First-principles data

hexagonal Ca3NiIn3Sn2 (P-62m, hexagonal) was studied in r²SCAN, where its field gradient Vzz (Sn) equals -22.3 ×10²¹ V/m² and its field gradient's asymmetry (Sn) equals 0.00.
rhombohedral Ca4Ag2ZnIn (R-3m, rhombohedral) was studied in r²SCAN, where its field gradient Vzz (Ag) equals -0.35 ×10²¹ V/m², its field gradient's asymmetry (Ag) equals 0.00, its field gradient Vzz (Zn) equals -0.17 ×10²¹ V/m², its field gradient's asymmetry (Zn) equals 0.00, its quadrupole coupling size (Zn) equals 0.506 MHz and its highest NQR line (Zn) equals 0.152 MHz.
Within r2SCAN+U, trigonal FeTiRuO6 (P-31c, trigonal) is found to have a field gradient Vzz (Ru) of 0.45 ×10²¹ V/m², a field gradient's asymmetry (Ru) of 0.00, a quadrupole coupling size (Ru) of 5.06 MHz, a highest NQR line (Ru) of 1.52 MHz, a field gradient Vzz (O) of 6.44 ×10²¹ V/m² and a field gradient's asymmetry (O) of 0.74.
tetragonal Y2Ag2Sn (P4/mbm, tetragonal) was studied in r²SCAN, where its field gradient Vzz (Y) equals -6.03 ×10²¹ V/m², its field gradient's asymmetry (Y) equals 0.33, its field gradient Vzz (Ag) equals -4.80 ×10²¹ V/m², its field gradient's asymmetry (Ag) equals 0.23, its field gradient Vzz (Sn) equals 5.94 ×10²¹ V/m² and its field gradient's asymmetry (Sn) equals 0.00.